Calculated properties

With r2SCAN+rVV10, we obtain for Na<sub>2</sub>ZrSnSe<sub>4</sub> [P2/m, No. 10] a reflectance trough wavelength of 510 nm and a reflectance at the dip of 22 %.